The Hg_Si defect in alpha-quartz silica (charge -1, spin 1/2, about C2 symmetry, nucleus: Si with 4 O at 1.60 to 1.62 Å, 6.23 Å from the atom with the most spin, mean of 2 alike) was studied in HSE (remark: the isotropic part lacks core polarization), where its ²⁹Si principal hyperfine coupling constant (smallest in magnitude) equals -1.33 MHz, its ²⁹Si hyperfine parameter A_2 (principal values ordered by magnitude) equals -1.37 MHz and its largest-magnitude principal value of the ²⁹Si hyperfine tensor equals -2.21 MHz.
Within r²SCAN, an O atom (of a hydroxyl; neighbours Zn at 1.94 Å (which has 4 O), Zn at 2.03 Å (4 O), In at 2.49 Å (4 O); H at 0.979 Å; 0.98 Å from the defect) at interstitial H (charge -1; as a hydroxyl; nearest metals Zn at 2.3 Å, Zn at 2.4 Å, In at 3.0 Å, Ga at 3.0 Å and In at 3.0 Å) in melt-quenched amorphous InGaZnO4 (quench rate 270 K/ps) (remark: not checked against measurements; a learned potential made the glass; metals trap two of the electrons, and in HSE06 such forms are almost never as stable as charge +1; without the cell's charged background, about 0.2 eV higher per unit of positive charge; with the core hole its sign may differ) is found to have an O 1s binding energy shift in the initial-state approximation, relative to the O mean in the pristine film of 0.87 eV and an initial-state O 1s core-level shift (CLS) from the same atom's binding energy in the pristine structure of 0.74 eV.
SiH3OCH3 adsorbed on Si-terminated HfSi(210) (axes b < c < a) was studied in detailed balance with unit sticking on r2SCAN+rVV10//rev-vdW-DF2 (remark: the same calculation in rev-vdW-DF2 missed its lab check on binding energies), where its log10 of the desorption rate constant in s⁻¹ at 200 °C equals -0.9, its log10 of the desorption rate constant in s⁻¹ at 300 °C equals 2.3 and its log10 of the desorption rate constant in s⁻¹ at 400 °C equals 4.5.
Within RPBE//rev-vdW-DF2, the elementary step Al(CH2CHCH2)(CH3)* + * → Al(CH2CHCH2)* + CH3* on Al-terminated Ni2Al3(10-11) (remark: this method puts whole depositions too far uphill) is found to have an energy of reaction with all species adsorbed separately of -0.26 eV.
Within DD-r2SCAN, C on Al's site in α-Al2O3 (R-3c) (net spin 1 μB at charge +2 and 0 μB at charge +1) (remark: such values missed their lab check) is found to have a reorganisation energy λ for q = +2, starting at the q = +1 equilibrium geometry of 1.56 eV, a S (q = +2, from the q = +1 geometry) of 23, an effective phonon energy ħΩ in charge state +2, along the +2/+1 configuration coordinate of 60 meV, a reorganisation energy λ for q = +1, starting at the q = +2 equilibrium geometry of 1.69 eV, a S (q = +1, from the q = +2 geometry) of 24 and an effective phonon energy ħΩ in charge state +1, along the +2/+1 configuration coordinate of 65 meV.
Within r2SCAN+rVV10, a ZrSSe (S-Zr-Se from the bottom) on PtSe2 bilayer sliding from AbC AcB to AbC BaC stacking (stacking written from the bottom layer up, anion sites capitalized, lattice mismatch fully accommodated by strain) (remark: not checked against measurements) is found to have a binding energy between the layers in the AbC BaC stacking of 17.84 meV Å⁻², a sliding barrier out of AbC BaC stacking of 22.62 meV per unit cell, a sliding barrier per area out of AbC BaC stacking of 1.899 meV Å⁻², a sliding barrier out of AbC AcB stacking of 7.14 meV per unit cell and a maximum restoring shear stress for interlayer sliding away from AbC BaC stacking of 376 MPa.
A C atom (bonded to O and Ru; one of 3 alike) of intact adsorbed tricarbonyl(1,3-cyclohexadiene)ruthenium on (-111)-oriented monoclinic ZrO2 after surface hydroxylation (4.5 × 10¹⁴ OH/cm² in bridging sites) (adsorbed at an areal density of 0.75/nm²) was studied in r2SCAN on r2SCAN+rVV10 geometries, where its Bader charge on C in the ground state equals 0.95 e, its Bader charge of C with the core hole (hole charge included) equals 0.41 e, its ΔN_Bader of the adsorbate (core-hole state minus ground state, overestimates charge transfer) equals 0.11 and its range of initial-state C 1s core-level shifts among like atoms (max − min) equals 0.07 eV.
An Al atom (bonded to 1 C at 2.17 Å, 5 Ti at 2.90 to 3.06 Å and 1 Hf at 3.33 Å; bonded to the added C; in the electrode's outer plane) at C on O's site (0.4 Å outside the electrode's outer plane) in a stack of amorphous HfO2 between Ti3AlC(001) electrodes was studied in PBEsol ΔSCF on r2SCAN geometries (remark: atoms' shifts narrowly missed their lab check; one small model of the interface; includes a wider rearrangement of the stack; atoms move off their sites; the stack's own moments are left out; the frozen core made Al's shifts 12% off in test molecules), where its Al 2p core-electron binding energy (CEBE) minus its mean inside the electrode without the defect equals 0.48 eV, its initial-state part of ΔE_B(Al 2p) w.r.t. the mean E_B of interior electrode sites with the defect absent equals 0.57 eV and its final-state contribution to the Al 2p core-level shift relative to the mean line inside the electrode without the defect equals -0.09 eV.
A nearest-neighbor C_O–Sr_Hf pair in monoclinic hafnium oxide (most stable geometry for each charge state) was studied in DD-r2SCAN (remark: not checked against measurements), where its trace of the relaxation volume tensor for q = -2, E_F at the VBM equals 17.6 Å3, its relaxation volume (charge state -2, electron reservoir at the CBM) equals 15.1 Å3, its rate of change of the formation energy with equibiaxial tensile strain in (001), charge -2, Fermi level at the top of the valence band equals -342 meV/% and its dE^f/dε under [100] uniaxial tension, charge state -2, E_F = E_V equals -97 meV/%.
An O atom (bonded to 1 In, 1 Ga and 1 Zn at 1.81 to 2.25 Å) in In-Ga-Zn oxide (amorphous, 1:2:1 metal atomic ratio) (quenched structure 7, no defects) was studied in r2SCAN with semicore states (remark: such values missed their lab check; a learned potential made the glass), where its C_Q(¹⁷O) equals 5.79 MHz.
A recoiling Ga atom in InGaAs2 (CuAu-ordered zinc blende structure, bonded to 4 As, 144-atom cell at 0 K, kicked along [-0.61 -1 0.69], 12° from pointing at a bonded neighbour, on a line that passes 0.5 Å from the As atom 2.4 Å ahead, one trajectory after a recoil of 15.7 eV) was studied in PBEsol on r2SCAN geometries (remark: not checked against measurements), where its total formation energy of the relaxed residual defects equals 4.79 eV.
As on N's site next to B on Ga's site in wurtzite GaN (P63mc) (net spin 1 μB at charge +1 and 0 μB at charge 0) was studied in DD-r2SCAN + one-dimensional multiphonon theory with HSE06 coupling (remark: from an extrapolated curve; near or past the s-wave limit, so it only shows fast capture; such values missed their lab check badly, and real capture can be far faster), where its direct nonradiative multiphonon hole capture cross section at room temperature, initial charge state 0 equals 3.3e-14 cm².
Within LAK on r2SCAN geometries, an O atom (bonded to 3 In and 1 Zn; 3.87 Å from the defect) at an O vacancy holding one H (charge -1; as H on metal; the missing O was bonded to 3 In and 1 Zn; nearest metals In at 1.8 Å, In at 2.2 Å, Zn at 2.2 Å, In at 2.3 Å and Zn at 3.7 Å) in In-Ga-Zn oxide (amorphous, 2:1:2 metal atomic ratio) (remark: such values missed their lab check; a learned potential made the glass; it may ionize in a larger cell; metals trap two of the electrons, and in HSE06 such forms are almost never as stable as charge +1; the sign means little, as η is near 1) is found to have a C_Q(¹⁷O) of -1.92 MHz.
In-doped MgZnO2 (Pmc2₁), 12.5% In_Zn, 2.6×10²¹ cm⁻³ (ordered-alloy model without spin-orbit coupling, periodic arrangement of neutral dopant atoms, undoped bulk r2SCAN cell dimensions) was studied in HSE06 on r2SCAN geometries (remark: this method missed its lab check; the Fermi level is uncertain), where its Fermi energy E_F above the valence-band maximum (VBM) equals 4.800 eV and its increase in the optical gap ΔE_g,opt equals 0.984 eV.
A nearest-neighbor Ta_Hf–V_O pair in ordered Hf0.5Zr0.5O2 (Pc) (polar orthorhombic phase, Hf and Zr in alternate (001) planes, charge -2, spin 1/2, on the O site with 1 Hf and 2 Zr at a mean 2.11 Å, about C1 symmetry, nucleus: Zr with 6 O at 2.16 to 2.46 Å and 1 Ta at 2.83 Å, 2.83 Å from the atom with the most spin) was studied in r2SCAN on HSE06 geometries (remark: hardly checked against measurements for such a metal; the isotropic part is numerically unsure by about 3 MHz; the isotropic part lacks core polarization; in a test radical the isotropic part was over 25% off the all-electron value), where its a_iso(⁹¹Zr) equals 20.6 MHz.
Within rev-vdW-DF2, SiH2I(ads) on TiSi2(111) (C54 phase, Si-terminated, precovered with CH3 at 10.3 × 10¹⁴ cm⁻²) (supercell area of 1.36 nm²) (remark: the surface itself rearranges; the layer has a lower arrangement that the search missed; may include a further rebuilding of the surface) is found to have a shortest bond from adsorbate Si to surface Si of 2.50 Å, a d_max(Si-H) within the adsorbate of 1.50 Å and a Si–I bond length in the adsorbate of 2.53 Å.
Within RPBE//rev-vdW-DF2, HCO(ads) → CH(ads) + O(ads) on Al-terminated D023-ZrAl3(110) is found to have an E_a from the adsorbed reactant of 0.31 eV.
Within r2SCAN+rVV10, an N atom (in C6H18N3Zr; bonded to 2 C and Zr; one of 2 alike) of the adsorbed product of the step Zr(NMe2)4 → Zr(NMe2)3* + NMe2* on p(2×2) asymmetric-dimer reconstruction of clean Ge(100) (adsorbed at an areal density of 0.78/nm²) (remark: the product may have lower forms) is found to have a r(N-C) of 1.45 Å, a r(N-Zr) of 2.02 Å and a vertical position with respect to the top non-H surface atom prior to adsorption of 3.3 Å.
Within r2SCAN+rVV10, wurtzite Al0.67Sc0.33N with Y on 16.7% of the cation sites ((0001) film at -1% biaxial strain, one quasi-random Al24Sc16Y8N48 cell, lowest unconstrained path found for polarization reversal in 48 formula units) is found to have a volume per cation site at the transition state of 25.11 Å3, a c/a ratio at the transition state of 1.515 and a calculated VBM–CBM gap (at the transition state) of 2.91 eV.
the pre-reactive complex in the gas-phase insertion reaction of RhCl(CO)2 with SiHCl to give Rh(SiHCl2)(CO)2 (spin singlet) was studied in PBE0-D3(BJ)//ωB97X-D3(BJ) (remark: not checked against measurements), where its ΔH(298 K) relative to separated reactants equals -212.6 kJ/mol.
Within HSE, a Si dangling bond (backed by three Si) with B in place of the Si near the interface of nitrided SiO2 on Si(001) (1.4 Å from interface 1 on the Si side) (remark: one site in one model; shallow levels aren't counted) is found to have a thermodynamically stable charge state with the Fermi level at the Si valence band maximum of 0.00 e and a charge state of lowest formation energy at the Si conduction band minimum of -1 e.
A nearest-neighbor La_Hf–H_i pair in hafnon (hafnium silicate) (charge +2, spin 1, about C1 symmetry, nucleus: O with 1 Si at 1.64 Å and 1 Hf at 2.07 Å, 6.67 Å from the atom with the most spin) was studied in HSE (remark: the defect's images may have set the spin's place), where its ¹⁷O principal hyperfine coupling constant (smallest in magnitude) equals 10.6 MHz, its ¹⁷O A-tensor eigenvalue of intermediate magnitude equals 11.1 MHz, its principal component of A(¹⁷O) with the largest absolute value equals -119 MHz and its core-polarisation term of the isotropic ¹⁷O HFCC equals 36.5 MHz.
Within r²SCAN, the coherent Rh(111)/Ru(0001) interface doped with Ti (solute coverage 1 atom per 0.75 nm², 1:1 coincidence cell, 0° rotation, Ru strained -0.6% and -0.6%) (remark: not checked against measurements; an idealized interface, with no sites tried inside the Ru; the host has moments that may be an artifact; the conductor would break within itself first) is found to have an E_seg^FS, solute from a bulk substitutional site in Rh to the Rh fracture surface (negative = binding) of -0.41 eV.
Within r2SCAN+rVV10, MoO2Cl2 adsorbed on bare Ru(10-10) (coverage 1.09 per nm², intact) (remark: this method missed its lab check; at best metastable, as a reacted form is lower in r2SCAN+rVV10) is found to have an E_ads (negative for stable adsorption) of -4.95 eV.